Calculated properties

crystal  system  functional  remark  net unpaired spin inside the atomic Voronoi polyhedron [electrons]
diamond cubic silicon  substitutional Zn dopant next to a substitutional C dopant, charge -1, spin 1/2, about Cs symmetry, nucleus: Si with 3 Si at 2.34 to 2.36 Å and 1 Zn at 2.42 Å, 3.78 Å from the atom with the most spin  PBEsol on HSE06 geometries  -  0.011
4H-silicon carbide  Mn replacing Si, 4H polytype, charge +1, spin 1, on the hexagonal site of Si, about C3v symmetry, nucleus: Si with 4 C at 1.87 to 1.90 Å, 3.11 Å from the atom with the most spin, mean of 3 alike  r2SCAN on HSE06 geometries  may be spin-contaminated  0.010